Calculated properties

Within r2SCAN+U, FeF3 (iron fluoride) [R-3, rhombohedral] is found to have a max. atomic moment of 4.09 μB, a saturation magnetic polarisation Js of 0.00 T and a magnetic energy difference ΔE = E_other − EFM (lowest-energy other order) of -9.5 meV per magnetic atom. When FeF3 (R-3c) is measured, the saturation magnetisation is 0.004 T (300 K, weak ferromagnetic moment). When FeF3 (pyrochlore, Fd-3m) is measured, the ordered moment is 3.32 μB (for Fe, neutron diffraction).

Within DFT (PBE), SmScSb (samarium scandium antimonide) [I4/mmm, tetragonal] (remark: 4f moments left out) is found to have a max. atomic moment of 0.35 μB, a saturation magnetic polarisation Js of 0.00 T, a spin polarization ratio at the Fermi energy (absolute value) of 0.0 % and a magnetic energy difference ΔE = E_other − EFM (lowest-energy other order) of 0.0 meV per magnetic atom.